Simulation summary

* the reaction Ni(iPr-dad)2* → Ni(CH3CH(CH3)NCHCHNC(CH3)CH3)(iPr-dad)* + H* on Ni/Si-terminated NiSi(111) precovered with 1.3 N(CH3)2 per nm², 1.54 nm² cell, iPr-dad: 1,4-diisopropyl-1,4-diazabutadiene: harmonic transition-state theory on RPBE//rev-vdW-DF2 (remark: may be too fast, as any rise to the separated fragments isn't counted; the reactant is unbound in this method, so this means little) log10(k_1/s⁻¹), forward step, T = 200 °C 4.0, log10(k_1/s⁻¹), forward step, T = 300 °C 5.5, log10(k_1/s⁻¹), forward step, T = 400 °C 6.7
* reaction Al(N(CH3)2)* + H* → Al* + HN(CH3)2* on Al/Cu-terminated η2-CuAl(001) (axes b < c < a): harmonic transition-state theory on RPBE//rev-vdW-DF2 (remark: the saddle is only one stage's, and another may be higher; a lower path, on which other bonds change too, may exist; DFT didn't follow the whole path) log10 of the forward rate coefficient in s⁻¹ per surface site at 200 °C, for unit coverages of the reactants 1.7, log10 of the forward rate coefficient in s⁻¹ per surface site at 300 °C, for unit coverages of the reactants 3.9, log10 of the forward rate coefficient in s⁻¹ per surface site at 400 °C, for unit coverages of the reactants 5.4, log10 of the backward rate constant in site⁻¹ s⁻¹ at 300 °C and unit coverages 5.1
* the reaction CH2C(O)CHC(CH2)O* → CH2C(O)CHC(CH)O* + H* on Rh(100): harmonic transition-state theory on r2SCAN+rVV10//rev-vdW-DF2 (remark: the same calculation in rev-vdW-DF2 missed its lab check on barriers) log10(k_1/s⁻¹), forward step, T = 200 °C 6.0, log10(k_1/s⁻¹), forward step, T = 300 °C 7.2, log10(k_1/s⁻¹), forward step, T = 400 °C 8.1, log10 of the backward rate constant in site⁻¹ s⁻¹ at 300 °C and unit coverages 7.7
* reaction MoCp(CO)2(NO)* → MoCp(CO)2* + NO* on Mo(321) precovered with 10.8 O per nm², 1.67 nm² surface supercell: harmonic transition-state theory on rev-vdW-DF2 (remark: this method missed its lab check on clean surfaces' barriers; may be too fast, as any rise to the separated fragments isn't counted) log10(k_1/s⁻¹), forward step, T = 200 °C 5.4, log10(k_1/s⁻¹), forward step, T = 300 °C 6.8, log10(k_1/s⁻¹), forward step, T = 400 °C 7.7, log10 of the unblocked reaction probability per gas-surface encounter at 300 °C (no blocking by the layer) 0.0
* the reaction SiH4* → SiH3* + H* on Si/Ti-terminated C54-TiSi2(131) (axes a < b < c): harmonic transition-state theory on optB88-vdW//rev-vdW-DF2 (remark: the same calculation in rev-vdW-DF2 missed its lab check on barriers) log10(k_1/s⁻¹), forward step, T = 200 °C 12.6, log10(k_1/s⁻¹), forward step, T = 300 °C 12.7, log10(k_1/s⁻¹), forward step, T = 400 °C 12.8, log10 of the backward rate constant in site⁻¹ s⁻¹ at 300 °C and unit coverages 8.2, log10 of the fraction of gas-phase collisions with the surface that lead to reaction at 300 °C 0.0
* the reaction AlCl4* → AlCl3* + Cl* on Al/Ru-terminated RuAl(110): harmonic transition-state theory on r2SCAN+rVV10//rev-vdW-DF2 (remark: the same calculation in rev-vdW-DF2 missed its lab check on barriers; the slab's lower magnetic state isn't used) log10(k_1/s⁻¹), forward step, T = 200 °C 10.3, log10(k_1/s⁻¹), forward step, T = 300 °C 10.7, log10(k_1/s⁻¹), forward step, T = 400 °C 10.9, log10 of the backward rate constant in site⁻¹ s⁻¹ at 300 °C and unit coverages 4.8
* CH₃CH₂OH* → CH₃CHOH* + H* on Ru(0001) precovered with 1.3 dmpd nm⁻², 1.59 nm² cell, dmpd: 2,4-dimethylpentadienyl: harmonic transition-state theory on RPBE//rev-vdW-DF2 (remark: the reactant is unbound in this method, so this means little) log10(k_1/s⁻¹), forward step, T = 200 °C 4.6, log10(k_1/s⁻¹), forward step, T = 300 °C 6.0, log10(k_1/s⁻¹), forward step, T = 400 °C 6.9
* dissociation of adsorbed WO₂Cl₂ into adsorbed WOCl₂ and O on I-covered, Si-terminated tetragonal WSi₂(112) (5.6 I nm⁻²), 1.24 nm² surface supercell: harmonic transition-state theory on optB88-vdW//rev-vdW-DF2 (remark: the same calculation in rev-vdW-DF2 missed its lab check on clean surfaces' barriers; the surface itself rearranges; the layer rearranges into a lower form than its reference; an adsorbed state may be short-lived; counts from the reactant's rearranged layer; the top may be too high, as its layer is in a higher form than the reactant's; may include a further rebuilding of the surface; may be too fast, as any rise to the separated fragments isn't counted) log10(k_1/s⁻¹), forward step, T = 200 °C 5.9, log10(k_1/s⁻¹), forward step, T = 300 °C 7.1, log10(k_1/s⁻¹), forward step, T = 400 °C 8.0
* the reaction CH3CH(CH3)OH* → CH3CH(CH3)O* + H* on Co(0001): harmonic transition-state theory on optB88-vdW//rev-vdW-DF2 (remark: the same calculation in rev-vdW-DF2 missed its lab check on barriers) log10(k_1/s⁻¹), forward step, T = 200 °C 6.4, log10(k_1/s⁻¹), forward step, T = 300 °C 7.6, log10(k_1/s⁻¹), forward step, T = 400 °C 8.4, log10 of the backward rate constant in site⁻¹ s⁻¹ at 300 °C and unit coverages -0.1, log10 of the fraction of gas-phase collisions with the surface that lead to reaction at 300 °C -2.5
* reaction of adsorbed CH with adsorbed O to form adsorbed OH and adsorbed C on Ir(100): harmonic transition-state theory on rev-vdW-DF2 (remark: this method missed its lab check on barriers) log10 of the forward rate coefficient in s⁻¹ per surface site at 200 °C, for unit coverages of the reactants -2.1, log10 of the forward rate coefficient in s⁻¹ per surface site at 300 °C, for unit coverages of the reactants 0.5, log10 of the forward rate coefficient in s⁻¹ per surface site at 400 °C, for unit coverages of the reactants 2.4, log10 of the backward rate constant in site⁻¹ s⁻¹ at 300 °C and unit coverages 1.2
* the reaction SiH3I* → SiH2I* + H* on Co/Si-terminated CoSi2(110): harmonic transition-state theory on rev-vdW-DF2 (remark: this method missed its lab check on barriers; it probably has a faster way to split) log10(k_1/s⁻¹), forward step, T = 200 °C 12.6, log10(k_1/s⁻¹), forward step, T = 300 °C 12.8, log10(k_1/s⁻¹), forward step, T = 400 °C 12.8, log10 of the backward rate constant in site⁻¹ s⁻¹ at 300 °C and unit coverages 11.6, log10 of the fraction of gas-phase collisions with the surface that lead to reaction at 300 °C 0.0
* CH₃OH* + Br* → CH₃O* + HBr* on W(110): harmonic transition-state theory on rev-vdW-DF2 (remark: this method missed its lab check on barriers) log10 of the forward rate coefficient in s⁻¹ per surface site at 200 °C, for unit coverages of the reactants -0.1, log10 of the forward rate coefficient in s⁻¹ per surface site at 300 °C, for unit coverages of the reactants 2.0, log10 of the forward rate coefficient in s⁻¹ per surface site at 400 °C, for unit coverages of the reactants 3.6, log10 of the backward rate constant in site⁻¹ s⁻¹ at 300 °C and unit coverages 9.7
* the reaction Al(CH3CH(CH2)CH3)2(Cp)* → Al(CH3CH(CH2)CH3)2* + (Cp)* on Al-terminated Ni2Al3(10-11): harmonic transition-state theory on r2SCAN+rVV10//rev-vdW-DF2 (remark: the same calculation in rev-vdW-DF2 missed its lab check on barriers; an adsorbate's ring lies on the surface, and has nearly left its metal) log10(k_1/s⁻¹), forward step, T = 200 °C 8.8, log10(k_1/s⁻¹), forward step, T = 300 °C 9.5, log10(k_1/s⁻¹), forward step, T = 400 °C 10.0
* bond cleavage in adsorbed SiCl₂N(CH₃)₂ yielding SiClN(CH₃)₂* + Cl* on the Mo/Si termination of tetragonal MoSi₂(110): harmonic transition-state theory on rev-vdW-DF2 (remark: this method missed its lab check on barriers; no saddle was found on the path) log10(k_1/s⁻¹), forward step, T = 200 °C 13.0, log10(k_1/s⁻¹), forward step, T = 300 °C 13.1, log10(k_1/s⁻¹), forward step, T = 400 °C 13.1, log10 of the backward rate constant in site⁻¹ s⁻¹ at 300 °C and unit coverages 10.1
* dissociation of adsorbed CH₃C(CH₃)NCH into adsorbed CH₃C(CH₃)N and CH on the Al-terminated NiAl(100) surface: harmonic transition-state theory on r2SCAN+rVV10//rev-vdW-DF2 (remark: the same calculation in rev-vdW-DF2 missed its lab check on barriers; a structure isn't fully relaxed) log10(k_1/s⁻¹), forward step, T = 200 °C 6.4, log10(k_1/s⁻¹), forward step, T = 300 °C 7.7, log10(k_1/s⁻¹), forward step, T = 400 °C 8.7, log10 of the backward rate constant in site⁻¹ s⁻¹ at 300 °C and unit coverages -3.5
* reaction H2* → 2 H* on Ni-terminated δ-Ni2Si(100) (axes b < a < c) precovered with 2.9 PF3 per nm², 1.05 nm² surface supercell: harmonic transition-state theory on rev-vdW-DF2 (remark: this method missed its lab check on clean surfaces' barriers) log10(k_1/s⁻¹), forward step, T = 200 °C 9.8, log10(k_1/s⁻¹), forward step, T = 300 °C 10.4, log10(k_1/s⁻¹), forward step, T = 400 °C 10.8, log10 of the backward rate constant in site⁻¹ s⁻¹ at 300 °C and unit coverages 9.7, log10 of the unblocked reaction probability per gas-surface encounter at 300 °C (no blocking by the layer) -0.2
* Al(CH₃CH(CH₂)CH₃)2* + CuI* → Al(CH₃CH(CH₂)CH₃)2I* + Cu* on the Al/Cu-terminated (101) surface of θ-CuAl₂: harmonic transition-state theory on r2SCAN+rVV10//rev-vdW-DF2 (remark: the same calculation in rev-vdW-DF2 missed its lab check on barriers; only an estimate, as no saddle converged) log10 of the forward rate coefficient in s⁻¹ per surface site at 200 °C, for unit coverages of the reactants 7.7, log10 of the forward rate coefficient in s⁻¹ per surface site at 300 °C, for unit coverages of the reactants 8.3, log10 of the forward rate coefficient in s⁻¹ per surface site at 400 °C, for unit coverages of the reactants 8.8, log10 of the backward rate constant in site⁻¹ s⁻¹ at 300 °C and unit coverages 11.0
* NH₃_ads + Br_ads → NH₂_ads + HBr_ads on the ScSi(010) surface (axes c < a < b) terminated by both Sc and Si: harmonic transition-state theory on optB88-vdW//rev-vdW-DF2 (remark: the same calculation in rev-vdW-DF2 missed its lab check on barriers; a lower minimum lies just before the saddle) log10 of the forward rate coefficient in s⁻¹ per surface site at 200 °C, for unit coverages of the reactants -12.9, log10 of the forward rate coefficient in s⁻¹ per surface site at 300 °C, for unit coverages of the reactants -8.5, log10 of the forward rate coefficient in s⁻¹ per surface site at 400 °C, for unit coverages of the reactants -5.4
* CHNH* → CNH* + H* on the Al-terminated D0₂₃ ZrAl₃(110) surface: harmonic transition-state theory on r2SCAN+rVV10//rev-vdW-DF2 (remark: the same calculation in rev-vdW-DF2 missed its lab check on barriers; a much lower path may exist) log10(k_1/s⁻¹), forward step, T = 200 °C -0.9, log10(k_1/s⁻¹), forward step, T = 300 °C 1.6, log10(k_1/s⁻¹), forward step, T = 400 °C 3.4, log10 of the backward rate constant in site⁻¹ s⁻¹ at 300 °C and unit coverages 7.7